Q: What does RPBE give for a silicon dangling bond with three carbon back bonds near the interface between SiO$_{2}$ and the polar surfaces of 4H-SiC (0.8 Å into the 4H-SiC from interface 1, the Si face, (0001), of 4H-SiC against SiO2, total charge 0, reaction: Si• + HF → Si-F + H) (remark: one path at one site in one model; the released atom ends up bonded, not free; more than one step, with one saddle converged; not checked against measurements)?
A: The forward barrier is 1.39 eV and the reverse barrier is 2.56 eV.

Task: estimate the PBEsol on r2SCAN geometries result for Ni migration by the vacancy mechanism in TaN (P-6m2) (on Ta's site, paired with a vacancy of Ta) (remark: the same calculation in r2SCAN missed its lab check; a lower path may be missing).
Answer: activation energy of diffusion at a fixed vacancy concentration 2.59 eV

Q: What does CCSD(T)//PBE0-D3(BJ) give for the gas-phase reaction In(NMe2)2(OH) → In(NMe2)2 + OH (remark: not checked against measurements; the program warned about an electronic state)?
A: The bond dissociation enthalpy at 298 K is 359.5 kJ/mol.

Task: estimate the B2GP-PLYP-D3(BJ)//ωB97X-D3(BJ) result for the gas-phase dissociative ionization e⁻ + NiCl2(py) → NiCl(py)⁺ + Cl + 2 e⁻ (py: pyridine) (remark: not checked against measurements).
Answer: thermochemical threshold energy at 0 K 10.64 eV

Q: What does r2SCAN meta-GGA give for polar orthorhombic ZrO$_{2}$ (space group Pca2₁) (epitaxial constraint: polar phase (001), biaxial strain +2%, orientation chosen by lowest energy for this phase) (remark: not checked against measurements)?
A: The shortest edge of the pseudocubic cell is 5.015 Å, the middle edge of the pseudocubic cell is 5.173 Å and the longest edge of the pseudocubic cell is 5.392 Å.

Q: What does transition-state theory with Eckart tunneling on ωB97M-V//ωB97X-D3(BJ) give for the gas-phase formation of SiH$_{2}$ClI and AlClI$_{2}$ from SiH$_{2}$Cl$_{2}$ and AlI$_{3}$ via ligand exchange (remark: not checked against measurements)?
A: The log10 of the rate constant in cm³ molecule⁻¹ s⁻¹ (100 °C, high-pressure limit) is -21.3, the log10 of the rate constant in cm³ molecule⁻¹ s⁻¹ (200 °C, high-pressure limit) is -20.0, the log10 of the rate constant in cm³ molecule⁻¹ s⁻¹ (300 °C, high-pressure limit) is -19.1 and the log10 of the rate constant in cm³ molecule⁻¹ s⁻¹ (400 °C, high-pressure limit) is -18.4.

Task: estimate the harmonic transition-state theory on optB88-vdW//rev-vdW-DF2 result for the H-transfer step from adsorbed BH$_{2}$N(CH$_{3}$)$_{2}$ to the Mo(110) surface, BH$_{2}$N(CH$_{3}$)$_{2}$* → BHN(CH$_{3}$)$_{2}$* + H* (remark: the same calculation in rev-vdW-DF2 missed its lab check on barriers).
Answer: log10 of the forward rate constant in s⁻¹ (200 °C) 9.2, log10 of the forward rate constant in s⁻¹ (300 °C) 10.0, log10 of the forward rate constant in s⁻¹ (400 °C) 10.6, log10 of the backward rate constant in s⁻¹ (300 °C, per site at unit coverages) 8.8 and log10 of the reaction probability per collision from the gas (300 °C) 0.0

Task: estimate the RPBE//rev-vdW-DF2 result for the reaction AlH(CH3)2Cl* + CoCl* → Al(CH3)2Cl* + CoHCl* on Al/Co-terminated CoAl(110) (remark: this method puts whole depositions too far uphill; the program warned about an electronic state).
Answer: reaction energy (each species adsorbed separately) -0.01 eV

Q: What does HSE06 hybrid DFT give for tin diffusing interstitially in o-HfO$_{2}$ (Pca2$_{1}$) (path: the lowest for long-range travel along one line, charge +4) (remark: depends on the cell's size; not checked against measurements)?
A: The lowest principal value of the saddle's elastic dipole less the ground state's orientation average (positive if it expands the crystal) is -21.9 eV, the middle principal value of the saddle's elastic dipole less the ground state's orientation average (positive if it expands the crystal) is -2.6 eV and the highest principal value of the saddle's elastic dipole less the ground state's orientation average (positive if it expands the crystal) is 18.9 eV.

Task: estimate the optB88-vdW//rev-vdW-DF2 result for the Cl-transfer step from adsorbed SiCl$_{3}$ to the W(110) surface, SiCl$_{3}$* → SiCl$_{2}$* + Cl* (remark: not checked against measurements).
Answer: reaction energy (each species adsorbed separately) -0.72 eV

Task: estimate the rev-vdW-DF2 result for the reaction Al(CH3)2(Cp)* → Al(CH3)(Cp)* + CH3* on Al/Sc-terminated Al3Sc(111) (remark: this method missed its lab check).
Answer: activation barrier from the adsorbed reactant 0.45 eV and energy of the transition state relative to the gas-phase reactant -0.92 eV

Task: estimate the HSE06 on r2SCAN geometries result for an In atom (neighbours O at 2.07, 2.08 and 2.10 Å; H at 1.71 Å; nearest metal In at 3.15 Å; 1.71 Å from the defect) at an O vacancy holding one H (charge +1; as H on metal; the missing O was bonded to 4 In; nearest metals In at 1.9 Å, In at 2.3 Å, In at 2.3 Å, In at 2.4 Å and In at 3.8 Å) in amorphous In-Ga-Zn oxide (In:Ga:Zn = 5:1:6) (remark: such values missed their lab check, which had only other elements; a learned potential made the glass).
Answer: quadrupole coupling C_Q of ¹¹⁵In -383 MHz and field-gradient asymmetry η 0.80

Q: What does harmonic transition-state theory on rev-vdW-DF2 give for SiHCl$_{3}$_ads → SiCl$_{3}$_ads + H_ads on silicon-terminated Mo$_{3}$Si(110) (remark: this method missed its lab check on barriers; the saddle is mainly another motion than the bond's breaking)?
A: The log10 of the forward rate constant in s⁻¹ (200 °C) is 12.1, the log10 of the forward rate constant in s⁻¹ (300 °C) is 12.1, the log10 of the forward rate constant in s⁻¹ (400 °C) is 12.1, the log10 of the backward rate constant in s⁻¹ (300 °C, per site at unit coverages) is 4.9 and the log10 of the reaction probability per collision from the gas (300 °C) is -0.2.

Q: What does r2SCAN meta-GGA give for N on O's site next to N on O's site in wurtzite ZnO (P63mc) (in its lowest form at each charge) (remark: the pair may not be bound; its two charges lie on unlike sites or axes; one charge would lose its carrier to a band; not checked against measurements)?
A: The transition level above valence band (-1/-2) is 1.55 eV, the pressure coefficient of the transition level's height above the valence band (-1/-2) is 8 meV/GPa and the pressure coefficient of the transition level's depth below the conduction band (-1/-2) is 2 meV/GPa.

Q: What does HSE06-D3(BJ)//r2SCAN+rVV10 with a CCSD(T) cluster correction give for the etch step (*O)SiF3 + FNO(g) → *ONO + SiF4(g) (FNO breaking the last Si-O back bond; once the site has reacted with 1 HF) on α-quartz SiO$_{2}$(0001) slab terminated with 9.7 fluorine atoms per nm² (simulation box with 1.44 nm² in-plane area) (remark: not checked against measurements)?
A: The adsorption energy before reaction (negative if bound) is -0.15 eV, the reaction energy (from the separated reactants to the separated products) is -0.13 eV, the reaction energy (from the separated reactants to the adsorbed products, before desorption) is -0.31 eV and the desorption energy of the gaseous product is 0.18 eV.

Task: estimate the r2SCAN+rVV10 result for Zn grown pseudomorphically on the clean TiC(100) surface (2 atomic layers).
Answer: work function 4.20 eV, shortest distance from the first layer to substrate C 2.03 Å, Bader charge per atom of the first layer 0.11 e and magnitude of the top layer's Hirshfeld spin moment per atom 0.00 μB